{"formula": "low-density amorphous InGaZnO4 (5.24 g/cm³)", "case": "In atom (with a share of the trapped electrons; neighbours O at 2.12, 2.16 and 2.28 Å; nearest metal Zn at 2.60 Å; 1.79 Å from the defect) at an O vacancy (charge 0; the missing O was bonded to 1 In and 2 Zn; nearest metals Zn at 1.6 Å, In at 1.8 Å, Zn at 2.1 Å, Zn at 3.8 Å and In at 4.0 Å)", "xc": "LAK ΔSCF on r2SCAN geometries", "remark": "not checked against measurements; a learned potential made the glass", "In 3d core-level binding energy shift relative to the In average in the defect-free film [eV]": -0.04}
{"formula": "amorphous 3:1:2 indium-gallium-zinc oxide", "case": "In atom (with a share of the trapped electrons; neighbours O at 2.18, 2.21, 2.27, 2.29 and 2.33 Å; nearest metal In at 2.88 Å; 3.69 Å from the defect) at interstitial H (charge -1; as a hydroxyl; nearest metals Zn at 2.3 Å, Zn at 2.5 Å, In at 2.8 Å, In at 2.8 Å and Zn at 2.9 Å)", "xc": "HSE06 ΔSCF on r2SCAN geometries", "remark": "not checked against measurements; a learned potential made the glass; it may ionize in a larger cell; metals trap two of the electrons, and in HSE06 such forms are almost never as stable as charge +1; without the cell's charged background, about 0.2 eV higher per unit of positive charge", "In 3d core-level binding energy shift relative to the In average in the defect-free film [eV]": -0.83}
{"formula": "amorphous In-Ga oxide (In:Ga = 1:1)", "case": "In atom (neighbours O at 2.08, 2.13, 2.14, 2.17, 2.23 and 2.27 Å; nearest metal Ga at 2.98 Å; 3.66 Å from the defect) at an O vacancy (charge +2; the missing O was bonded to 2 In and 1 Ga; nearest metals In at 2.1 Å, In at 2.4 Å, Ga at 2.6 Å, Ga at 3.6 Å and In at 3.7 Å)", "xc": "LAK ΔSCF on r2SCAN geometries", "remark": "not checked against measurements; a learned potential made the glass; includes a lasting rearrangement of the glass; without the cell's charged background, about 0.2 eV higher per unit of positive charge", "In 3d core-level binding energy shift relative to the In average in the defect-free film [eV]": -0.66}
{"formula": "amorphous In2O3", "case": "In atom (neighbours O at 2.11, 2.13, 2.16 and 2.22 Å; H at 1.83 Å; nearest metal In at 3.19 Å; 1.83 Å from the defect) at interstitial H (charge -1; as H on metal; nearest metals In at 1.8 Å, In at 2.2 Å, In at 2.8 Å, In at 3.4 Å and In at 3.5 Å)", "xc": "r2SCAN ΔSCF", "remark": "not checked against measurements; a learned potential made the glass; usually not the lowest form at this charge; without the cell's charged background, about 0.2 eV higher per unit of positive charge", "In 3d core-level binding energy shift relative to the In average in the defect-free film [eV]": -0.05}
{"formula": "model 2 of the amorphous SiO2/amorphous InGaZnO4 heterostructure", "case": "In atom (bonded to 5 O at 2.09 to 2.29 Å; 3.7 Å from the defect's centre; 0.4 Å into the amorphous InGaZnO4 from the interface) at an O vacancy with added H (charge +1; 2.8 Å into the amorphous SiO2 from the interface) in a stack", "xc": "HSE06 ΔSCF", "remark": "atoms' shifts narrowly missed their lab check; one small model of the interface; atoms move off their sites", "ΔEB(In 3d) relative to the same atom in the defect-free system [eV]": 0.84}
{"formula": "amorphous 4:2:3 indium-gallium-zinc oxide", "case": "In atom (with a share of the trapped electrons; neighbours O at 2.19, 2.20, 2.24, 2.28 and 2.63 Å; nearest metal Ga at 2.78 Å; 1.84 Å from the defect) at an O vacancy (charge 0; the missing O was bonded to 2 In and 1 Ga; nearest metals Ga at 1.4 Å, In at 1.8 Å, In at 2.3 Å, Zn at 2.7 Å and Zn at 3.4 Å)", "xc": "r2SCAN ΔSCF", "remark": "not checked against measurements; a learned potential made the glass", "In 3d core-level binding energy shift relative to the In average in the defect-free film [eV]": -0.32}
{"formula": "amorphous 3:2:1 indium-gallium-zinc oxide", "case": "In atom (neighbours O at 2.12, 2.15, 2.21 and 2.28 Å; H at 1.73 Å; nearest metal In at 3.28 Å; 1.73 Å from the defect) at interstitial H (charge -1; as H on metal; nearest metals In at 1.7 Å, Zn at 2.8 Å, In at 3.1 Å, Ga at 3.2 Å and Ga at 3.2 Å)", "xc": "LAK ΔSCF on r2SCAN geometries", "remark": "not checked against measurements; a learned potential made the glass; usually not the lowest form at this charge; without the cell's charged background, about 0.2 eV higher per unit of positive charge", "In 3d core-level binding energy shift relative to the In average in the defect-free film [eV]": -0.46}
{"formula": "amorphous 10:1:1 indium-gallium-zinc oxide", "case": "In atom (with a share of the trapped electrons; neighbours O at 2.16, 2.24, 2.26 and 2.28 Å; nearest metal In at 2.76 Å; 5.26 Å from the defect) at interstitial H (charge -1; as a hydroxyl; nearest metals Zn at 2.5 Å, In at 2.6 Å, In at 2.6 Å, In at 3.0 Å and In at 3.3 Å)", "xc": "r2SCAN ΔSCF", "remark": "not checked against measurements; a learned potential made the glass; it may ionize in a larger cell; metals trap two of the electrons, and in HSE06 such forms are almost never as stable as charge +1; without the cell's charged background, about 0.2 eV higher per unit of positive charge", "In 3d core-level binding energy shift relative to the In average in the defect-free film [eV]": -0.32}
{"formula": "amorphous In-Ga-Zn oxide (In:Ga:Zn = 3:1:1)", "case": "In atom (with a share of the trapped electrons; neighbours O at 2.14, 2.15, 2.31 and 2.33 Å; nearest metal In at 3.04 Å; 2.55 Å from the defect) at interstitial H (charge -1; as a hydroxyl; nearest metals In at 2.5 Å, In at 2.6 Å, In at 2.7 Å, Zn at 2.8 Å and In at 2.8 Å)", "xc": "r2SCAN ΔSCF", "remark": "not checked against measurements; a learned potential made the glass; metals trap two of the electrons, and in HSE06 such forms are almost never as stable as charge +1; includes a lasting rearrangement of the glass; without the cell's charged background, about 0.2 eV higher per unit of positive charge", "In 3d core-level binding energy shift relative to the In average in the defect-free film [eV]": -0.42}
{"formula": "amorphous In-Zn oxide (In:Zn = 1:1)", "case": "In atom (neighbours O at 2.12, 2.12, 2.12, 2.18, 2.28 and 2.62 Å; nearest metal Zn at 3.24 Å), defect-free, quenched sample 3", "xc": "r2SCAN ΔSCF", "remark": "not checked against measurements; a learned potential made the glass", "In 3d core-level binding energy shift relative to the In average in the defect-free film [eV]": 0.41}
{"formula": "amorphous 4:1:1 indium-gallium-zinc oxide", "case": "In atom (neighbours O at 2.04, 2.07, 2.12, 2.17 and 2.18 Å; nearest metal Zn at 2.98 Å; 2.54 Å from the defect) at interstitial H (charge +1; as a hydroxyl; nearest metals Ga at 2.5 Å, In at 2.5 Å, In at 2.5 Å, Zn at 2.7 Å and In at 3.3 Å)", "xc": "HSE06 ΔSCF on r2SCAN geometries", "remark": "not checked against measurements; a learned potential made the glass; without the cell's charged background, about 0.2 eV higher per unit of positive charge", "In 3d core-level binding energy shift relative to the In average in the defect-free film [eV]": 0.35}
{"formula": "amorphous 2:2:1 indium-gallium-zinc oxide", "case": "In atom (with a share of the trapped electrons; neighbours O at 2.11, 2.21, 2.27 and 2.27 Å; nearest metal Ga at 2.58 Å; 4.55 Å from the defect) at interstitial H (charge -1; as a hydroxyl; nearest metals Zn at 2.4 Å, Ga at 2.5 Å, In at 2.5 Å, In at 3.0 Å and Ga at 3.2 Å)", "xc": "HSE06 ΔSCF on r2SCAN geometries", "remark": "not checked against measurements; a learned potential made the glass; it may ionize in a larger cell; metals trap two of the electrons, and in HSE06 such forms are almost never as stable as charge +1; without the cell's charged background, about 0.2 eV higher per unit of positive charge", "In 3d core-level binding energy shift relative to the In average in the defect-free film [eV]": -0.61}